Ba4Sr4Y4Al3SiO17N2F (Pm, no. 6) was studied in r²SCAN, where its crystal density equals 5.51 g/cc and its E_coh equals 6.11 eV per atom.
Within r²SCAN, Cu3NiO6 (Cmmm) is found to have a crystal density of 5.90 g/cc, a decomposition energy (negative if stable) of 107 meV atom⁻¹, an E_coh of 3.97 eV per atom and a DOS at EF of 0.19 per eV per atom.
Within r²SCAN, BaSc8C4 (P21/m) is found to have a crystal density of 3.14 g/cc, an E_coh of 5.46 eV per atom and a DOS at EF of 0.501 per eV per atom.
YWN3 (C2/c, no. 15) was studied in r²SCAN, where its crystal density equals 6.88 g/cc, its decomposition energy (negative if stable) equals 16 meV atom⁻¹ and its E_coh equals 6.49 eV per atom.
Ac2GaN2 (Cmcm, no. 63) was studied in r²SCAN, where its crystal density equals 8.96 g/cc, its decomposition energy (negative if stable) equals 23 meV atom⁻¹, its E_coh equals 5.02 eV per atom and its DOS at EF equals 0.14 per eV per atom.
RbNaCa2I6 (R-3, no. 148) was studied in r2SCAN+rVV10, where its crystal density equals 3.72 g/cc, its decomposition energy (negative if stable) equals 39 meV atom⁻¹ and its E_coh equals 3.23 eV per atom.
Cd7Zn24AlPTe31 (Cm, no. 8) was studied in HSEsol, where its crystal density equals 5.72 g/cc and its decomposition energy (negative if stable) equals 20 meV atom⁻¹.
Rb3Li2GaMo4O16 (I-42d, no. 122) was studied in r2SCAN+U, where its crystal density equals 3.91 g/cc and its decomposition energy (negative if stable) equals 7 meV atom⁻¹.
Ti4AlC3 (P63/mmc, no. 194) was studied in r²SCAN, where its crystal density equals 4.39 g/cc, its E_coh equals 6.55 eV per atom and its DOS at EF equals 0.233 per eV per atom.
Within r²SCAN, ThGe2 (Cmcm) is found to have a crystal density of 8.86 g/cc, a decomposition energy (negative if stable) of 22 meV atom⁻¹, an E_coh of 5.21 eV per atom and a DOS at EF of 0.33 per eV per atom. In the lab, it shows a density of 8.66 g/cm³ (ZrSi2 type, X-ray).
Within r²SCAN, Hf4Mo4Re3Cu (P3m1, no. 156) is found to have a crystal density of 13.85 g/cc, a decomposition energy (negative if stable) of 58 meV atom⁻¹, an E_coh of 6.43 eV per atom and a DOS at EF of 0.74 per eV per atom.
Within r2SCAN+rVV10, CsTh2I5 (P-1) is found to have a crystal density of 6.06 g/cc, a decomposition energy (negative if stable) of 55 meV atom⁻¹ and an E_coh of 3.92 eV per atom.